Formula & Case & Theory & Remark & Energy difference between the polarities (polarized up minus down) [J/m²] \\
\hline
shorted ferroelectric capacitor with P4mm PbZr$_{0.5}$Ti$_{0.5}$O$_{3}$(001) meeting the terminal Ni plane of NiAl(001) at both interfaces & 16 cation planes thick, ending in (Zr,Ti)O2 below and PbO above, ordered alloy, CsCl-type NiAl strained to fit the film, abrupt single-domain model & PBEsol with a finer k-mesh on r²SCAN+rVV10 geometries & not checked against measurements & -0.57 \\